Computed values

NbPt3Al2(101) surface [P4/mmm] (10.9 Å film) was studied in HSEsol+SOC, where its theoretical band gap equals 0.00 eV.
Within HSE, Pt4NiCu5 [C2/m] is found to have a theoretical band gap of 0.00 eV.
A (001) film of MgAs2 (about 8 Å thick, with P for the outermost As) was studied in HSE, where its theoretical band gap equals 1.57 eV.
Within HISS, PdNi [P3m1] is found to have a theoretical band gap of 0.00 eV.